CoVGe [P63mc] by rMS-RPBEl -> formation energy -0.35 eV/atom
Ga2AlAs3 [I-4m2] by GW (G0W0 from PBE) -> calculated smallest direct gap 1.724 eV